a mean-field microkinetic model on RPBE//rev-vdW-DF2 (worse than guessing on published processes) run on thermal ALD of ruthenium on the (0001) surface of ruthenium by sequential exposure to (η4-buta-1,3-diene)(η6-ethylbenzene)ruthenium(0) and N2H4, doses: 10 Pa for 2 s then 100 Pa for 10 s, with 5 s purges, PhEt: ethylbenzene (remark: this model missed its lab check; the precursor already loosens a ligand as it lands; the model has no sink for the precursor's carbon, so any that stays limits growth) finished: lower limit of the ALD temperature window (scanned from 50 to 400 °C) = 350 °C